First-principles data

We ran PBEsol on Ni<sub>2</sub>PtFe<sub>3</sub>(100) surface in No. 65 (d<sub>slab</sub> = 5.4 Å) and found that its work function is 4.89 eV.
When Nb<sub>3</sub>AsP<sub>2</sub>(010) surface in No. 43 (d<sub>slab</sub> = 7.1 Å) is calculated with PBEsol, the work function is 4.19 eV.
When AgCeGe(11-20) surface in No. 186 (d<sub>slab</sub> = 6.7 Å) is calculated with PBEsol, the work function is 3.69 eV.
We ran optB88-vdW on Sn<sub>4</sub>CuAuCo<sub>2</sub>(11-20) surface in No. 164 (d<sub>slab</sub> = 10.1 Å) and found that its work function is 4.68 eV.
When Ni<sub>2</sub>Pt(001) surface in No. 141 (d<sub>slab</sub> = 22.0 Å) is calculated with r2SCAN, the work function is 5.24 eV.
When CuAgSc<sub>4</sub>(110) surface in No. 123 (d<sub>slab</sub> = 6.9 Å) is calculated with r2SCAN+D3(BJ), the work function is 3.29 eV.
When W<sub>2</sub>VGe<sub>3</sub>Si<sub>3</sub>(110) surface in No. 107 (d<sub>slab</sub> = 4.6 Å) is calculated with PBEsol, the work function is 4.56 eV.
We ran r2SCAN on a (100) thin film of InCuAu<sub>3</sub> (approximately 8 Å thick, indexed in the unit cell of the ordered structure) and found that its work function is 4.56 eV.
When Co<sub>2</sub>RuTa(100) surface in No. 139 (d<sub>slab</sub> = 9.2 Å) is calculated with HSE06, the work function is 4.40 eV.
We ran HSE06 on InCu(100) surface in No. 87 (d<sub>slab</sub> = 9.4 Å) and found that its work function is 4.07 eV.
We ran PBEsol on CuAuCaGe<sub>2</sub>(100) surface in No. 119 (d<sub>slab</sub> = 10.6 Å) and found that its work function is 4.17 eV.
When Pd<sub>8</sub>NbTi<sub>2</sub>(001) surface in No. 12 (d<sub>slab</sub> = 12.0 Å) is calculated with optB88-vdW, the work function is 4.07 eV.
When Nb<sub>5</sub>Ta<sub>2</sub>(110) surface in No. 139 (d<sub>slab</sub> = 4.6 Å) is calculated with PBEsol, the work function is 4.56 eV.
We ran SOGGA on AlMn<sub>3</sub>V<sub>2</sub>(101) surface in No. 123 (d<sub>slab</sub> = 8.2 Å) (remark: doubtful) and found that its work function is 3.71 eV.
When Zn<sub>2</sub>PdBa(11-20) surface in No. 160 (d<sub>slab</sub> = 8.8 Å) is calculated with PBEsol, the work function is 3.11 eV.
When the (11-20) surface of YAuSi in P-6m2 (4.3 Å film) is calculated with r2SCAN+SOC, the work function is 3.94 eV.
When AgPd(11-20) surface in No. 187 (d<sub>slab</sub> = 8.4 Å) is calculated with r2SCAN, the work function is 4.49 eV.
We ran PBEsol on Co<sub>4</sub>Fe<sub>5</sub>Ge(100) surface in No. 12 (d<sub>slab</sub> = 17.2 Å) and found that its work function is 4.48 eV.
We ran r2SCAN on Ni<sub>3</sub>Mg(10-10) surface in No. 194 (d<sub>slab</sub> = 8.9 Å) and found that its work function is 3.87 eV.
When In<sub>4</sub>SbTe<sub>3</sub>(100) surface in No. 139 (d<sub>slab</sub> = 9.2 Å) is calculated with LDA, the work function is 4.57 eV.
We ran HSE06 on Ga substituting for Sn in a sheet of HfMoSn2Se8 (1 in 6) (remark: doubtful: the cells may differ in a second way, such as a distortion that only some of them made, so their differences needn't come from the stated change) and found that its work function is 5.76 eV.
When In<sub>3</sub>Ir<sub>2</sub>(0001) surface in No. 164 (d<sub>slab</sub> = 5.5 Å) is calculated with HISS (remark: doubtful), the work function is 4.67 eV.
When a (100) film of Pd8CuIn2 (about 13 Å thick (on the ordered crystal's own axes), with Ag for the outermost In) is calculated with HSE03, the work function is 4.54 eV.
When Hf<sub>2</sub>AsP(11-20) surface in No. 160 (d<sub>slab</sub> = 5.5 Å) is calculated with mBEEF, the work function is 4.31 eV.